Simulation summary

With CCSD(T)//ωB97X-D3(BJ), we obtain for the gas-phase EI fragmentation pathway BOBr + e⁻ → BBr + O⁺ + 2e⁻ (remark: not checked against measurements) a thermochemical threshold energy at 0 K of 21.68 eV.
With ωB97M-V//ωB97X-D3(BJ), we obtain for the gas-phase dissociative ionization e⁻ + HfCl2(NEtMe) → HfCl2⁺ + NEtMe + 2 e⁻ (remark: not checked against measurements) a thermochemical threshold energy at 0 K of 11.58 eV.
Calculations on the gas-phase dissociative ionization e⁻ + SeEtCl → SeCl⁺ + C2H5 + 2 e⁻ with CCSD(T)//ωB97X-D3(BJ) (remark: not checked against measurements) yield a thermochemical threshold energy at 0 K of 11.94 eV.
Calculations on the gas-phase EI fragmentation ReO₃ + e⁻ → [ReO₂]⁺ + O + 2e⁻ with CCSD(T)//ωB97X-D3(BJ) (remark: not checked against measurements; some of this molecule's thresholds have a large triples correction; a ground state's spin is unsure) yield a thermochemical threshold energy at 0 K of 15.70 eV.
Calculations on the gas-phase EI fragmentation pathway SiCl₂Br + e⁻ → SiCl₂ + Br⁺ + 2e⁻ with ωB97M-V//ωB97X-D3(BJ) (remark: not checked against measurements) yield a thermochemical threshold energy at 0 K of 13.65 eV.
Calculations on the gas-phase dissociative electron attachment e⁻ + ZnH(NEtMe) → ZnH⁻ + NEtMe with CCSD(T)//ωB97X-D3(BJ) (remark: not checked against measurements) yield a thermochemical threshold energy at 0 K of 2.41 eV.
Calculations on the gas-phase dissociative electron attachment e⁻ + SiCl3I → SiCl2I⁻ + Cl with CCSD(T)//ωB97X-D3(BJ) (remark: not checked against measurements) yield a thermochemical threshold energy at 0 K of 1.47 eV.
Calculations on electron-attachment-induced dissociation of gaseous CoO into O⁻ and a neutral cobalt atom with r2SCAN-D4//ωB97X-D3(BJ) (remark: not checked against measurements) yield a thermochemical threshold energy at 0 K of 3.01 eV.
Calculations on the gas-phase EI fragmentation pathway GeHF + e⁻ → GeH + F⁺ + 2e⁻ with CCSD(T)//ωB97X-D3(BJ) (remark: not checked against measurements) yield a thermochemical threshold energy at 0 K of 22.61 eV.
Calculations on the gas-phase dissociative ionization e⁻ + Ga(EtCp)Me → Ga(EtCp) + CH3⁺ + 2 e⁻ with ωB97M-V//ωB97X-D3(BJ) (remark: not checked against measurements) yield a thermochemical threshold energy at 0 K of 10.02 eV.
Calculations on the gas-phase dissociative electron attachment e⁻ + AlMe(OSiH3) → Al(OSiH3) + CH3⁻ with r2SCAN-D4//ωB97X-D3(BJ) (remark: not checked against measurements) yield a thermochemical threshold energy at 0 K of 1.64 eV.
With PBE0-D3(BJ)//ωB97X-D3(BJ), we obtain for the ionizing electron–Si₅H₁₂ collision in the gas phase that yields the Si(SiH₃)₃ cation, a neutral SiH₃ fragment and 2 free electrons (remark: not checked against measurements) a thermochemical threshold energy at 0 K of 10.36 eV.
With B2GP-PLYP-D3(BJ)//ωB97X-D3(BJ), we obtain for the gas-phase ion-pair formation e⁻ + W(tBu)Cl5 → W(tBu)Cl4⁺ + Cl⁻ + e⁻ (remark: not checked against measurements; a ground state's spin is unsure) a thermochemical threshold energy at 0 K of 6.31 eV.
Calculations on the gas-phase ion-pair formation e⁻ + GaHMe2 → GaMe2⁺ + H⁻ + e⁻ with ωB97M-V//ωB97X-D3(BJ) (remark: not checked against measurements) yield a thermochemical threshold energy at 0 K of 8.54 eV.
Calculations on the gas-phase ion-pair formation e⁻ + SiH3(StBu) → SiH2(StBu)⁺ + H⁻ + e⁻ with r2SCAN-D4//ωB97X-D3(BJ) (remark: not checked against measurements) yield a thermochemical threshold energy at 0 K of 9.67 eV.
With r2SCAN-D4//ωB97X-D3(BJ), we obtain for the gas-phase EI fragmentation pathway CCl₂I₂ + e⁻ → CCl₂I + I⁺ + 2e⁻ a thermochemical threshold energy at 0 K of 11.77 eV.
With CCSD(T)//ωB97X-D3(BJ), we obtain for the gas-phase dissociative electron attachment e⁻ + BH(AsH3) → BH⁻ + AsH3 (remark: not checked against measurements; a ground state's spin is unsure; a species has a lower, rearranged form; the neutral has a lower form) a thermochemical threshold energy at 0 K of 0.08 eV.
Calculations on the gas-phase dissociative electron attachment e⁻ + Ti(NMe2) → Ti + NMe2⁻ with CCSD(T)//ωB97X-D3(BJ) (remark: not checked against measurements; a ground state's spin is unsure) yield a thermochemical threshold energy at 0 K of 2.31 eV.
Calculations on the capture of a free electron by vapor-phase WF₃(OH) with dissociation to WF₃⁻ + OH with r2SCAN-D4//ωB97X-D3(BJ) (remark: not checked against measurements) yield a thermochemical threshold energy at 0 K of 3.49 eV.
Calculations on the reaction AsH₂(CF₃)(g) + e⁻ → AsH(CF₃)(g) + H⁻(g) with ωB97M-V//ωB97X-D3(BJ) (remark: not checked against measurements) yield a thermochemical threshold energy at 0 K of 2.35 eV.
Calculations on the gas-phase dissociative electron attachment e⁻ + Ga(OMe)2 → Ga(OMe) + OCH3⁻ with B2GP-PLYP-D3(BJ)//ωB97X-D3(BJ) (remark: not checked against measurements) yield a thermochemical threshold energy at 0 K of 0.07 eV.
Calculations on the reaction CrO₂F₂(g) + e⁻ → CrOF₂(g) + O⁻(g) with PBE0-D3(BJ)//ωB97X-D3(BJ) (remark: not checked against measurements; the double hybrid and the other functionals disagree) yield a thermochemical threshold energy at 0 K of 2.22 eV.
Calculations on the gas-phase dissociative ionization e⁻ + HfCp(NH2)2 → Hf(NH2)2⁺ + Cp + 2 e⁻ with B2GP-PLYP-D3(BJ)//ωB97X-D3(BJ) (remark: not checked against measurements) yield a thermochemical threshold energy at 0 K of 10.67 eV.
With B2GP-PLYP-D3(BJ)//ωB97X-D3(BJ), we obtain for the gas-phase dissociative electron attachment e⁻ + SiCl2(SMe2) → SiCl2⁻ + Me2S (remark: not checked against measurements) a thermochemical threshold energy at 0 K of -0.38 eV.
Calculations on the reaction GeF₂Br₂(g) + e⁻ → GeF₂Br⁺(g) + Br⁻(g) + e⁻ with r2SCAN-D4//ωB97X-D3(BJ) (remark: not checked against measurements) yield a thermochemical threshold energy at 0 K of 9.19 eV.
Calculations on the gas-phase dissociative electron attachment e⁻ + Sc(NH2) → Sc + NH2⁻ with PBE0-D3(BJ)//ωB97X-D3(BJ) (remark: not checked against measurements) yield a thermochemical threshold energy at 0 K of 3.09 eV.
Calculations on the formation of the NH₃⁺/Co(CO)₂(NO)⁻ ion pair in electron collisions with free Co(CO)₂(NO)(NH₃) molecules with r2SCAN-D4//ωB97X-D3(BJ) (remark: not checked against measurements) yield a thermochemical threshold energy at 0 K of 9.00 eV.
Calculations on the gas-phase ion-pair formation e⁻ + Ti(vinyl)Cl3 → Ti(vinyl)Cl2⁺ + Cl⁻ + e⁻ with B2GP-PLYP-D3(BJ)//ωB97X-D3(BJ) (remark: not checked against measurements) yield a thermochemical threshold energy at 0 K of 8.36 eV.
Calculations on the gas-phase dissociative ionization e⁻ + Si(NMe2)(OMe)3 → Si(OMe)3 + NMe2⁺ + 2 e⁻ with PBE0-D3(BJ)//ωB97X-D3(BJ) (remark: not checked against measurements; a ground state's spin is unsure; the ion is taken intact, though it has a lower isomer) yield a thermochemical threshold energy at 0 K of 12.84 eV.
Calculations on the gas-phase dissociative electron attachment e⁻ + GeH(OMe) → Ge(OMe) + H⁻ with ωB97M-V//ωB97X-D3(BJ) (remark: not checked against measurements) yield a thermochemical threshold energy at 0 K of 2.14 eV.
Calculations on the gas-phase ion-pair formation e⁻ + SnCl2(NMe2)2 → SnCl2(NMe2)⁻ + NMe2⁺ + e⁻ with PBE0-D3(BJ)//ωB97X-D3(BJ) (remark: not checked against measurements; a ground state's spin is unsure; the ion is taken intact, though it has a lower isomer) yield a thermochemical threshold energy at 0 K of 7.67 eV.
With ωB97M-V//ωB97X-D3(BJ), we obtain for the ionizing electron–GaH(OH) collision in the gas phase that yields the GaH cation, a neutral OH fragment and 2 free electrons (remark: not checked against measurements) a thermochemical threshold energy at 0 K of 11.30 eV.